formula & case & functional & remark & result \\
\hline
amorphous InGaZnO$_4$ cooled from the melt at 3 K/ps & O atom (bonded to 2 Ga and 1 Zn; 2.97 Å from the defect) at an O vacancy holding two H (charge 0; as two H on metals; the missing O was bonded to 2 In and 1 Ga; nearest metals Ga at 1.9 Å, In at 2.0 Å, In at 2.5 Å, Zn at 3.1 Å and Ga at 3.4 Å) & r²SCAN & such values missed their lab check; a learned potential made the glass & C_Q (e²qQ/h) of ¹⁷O 4.89 MHz; electric field gradient asymmetry parameter 0.38 \\
In-Ga-Zn oxide (amorphous, 3:1:2 metal atomic ratio) & O atom (bonded to 3 In and 1 Ga; 3.76 Å from the defect) at an O vacancy (charge +2; the missing O was bonded to 2 In, 1 Ga and 1 Zn; nearest metals In at 2.1 Å, In at 2.3 Å, Ga at 2.4 Å, Zn at 2.9 Å and Ga at 3.3 Å) & LAK on r2SCAN geometries & such values missed their lab check; a learned potential made the glass; includes a lasting rearrangement of the glass & C_Q (e²qQ/h) of ¹⁷O 2.93 MHz \\
In-Ga-Zn oxide (amorphous, 1:3:2 metal atomic ratio) & O atom (bonded to 2 Ga and 1 Zn at 1.85 to 2.06 Å), quenched structure 4, no defects & r2SCAN with semicore states & such values missed their lab check; a learned potential made the glass & C_Q (e²qQ/h) of ¹⁷O -4.45 MHz \\
amorphous In-Ga-Zn oxide (In:Ga:Zn = 2:2:1) & O atom (bonded to 3 Ga at 1.81 to 1.90 Å), defect-free, quenched sample 2 & HSE06 on r2SCAN geometries & such values missed their lab check; a learned potential made the glass & C_Q (e²qQ/h) of ¹⁷O 6.05 MHz \\
In-Ga-Zn oxide (amorphous, 1:1:2 metal atomic ratio) & O atom (bonded to 1 In and 2 Zn; 3.52 Å from the defect) at interstitial H (charge -1; as a hydroxyl; nearest metals Zn at 2.3 Å, Zn at 2.5 Å, Zn at 2.6 Å, In at 2.9 Å and Zn at 2.9 Å) & r²SCAN & such values missed their lab check; a learned potential made the glass; it may ionize in a larger cell; metals trap two of the electrons, and in HSE06 such forms are almost never as stable as charge +1; includes a lasting rearrangement of the glass & C_Q (e²qQ/h) of ¹⁷O 3.86 MHz; electric field gradient asymmetry parameter 0.87 \\
In-Ga-Zn oxide (amorphous, 1:2:1 metal atomic ratio) & O atom (bonded to 3 Ga at 1.85 to 1.92 Å), quenched structure 2, no defects & LAK on r2SCAN geometries & such values missed their lab check; a learned potential made the glass & C_Q (e²qQ/h) of ¹⁷O 3.89 MHz \\
In-Ga-Zn oxide (amorphous, 4:2:3 metal atomic ratio) & O atom (bonded to 1 Ga and 3 Zn; 3.46 Å from the defect) at an O vacancy (charge +2; the missing O was bonded to 1 In, 1 Ga and 1 Zn; nearest metals Zn at 2.0 Å, Ga at 2.5 Å, In at 2.5 Å, Zn at 3.2 Å and Ga at 3.6 Å) & HSE06 on r2SCAN geometries & such values missed their lab check; a learned potential made the glass; the sign means little, as η is near 1 & C_Q (e²qQ/h) of ¹⁷O 3.18 MHz \\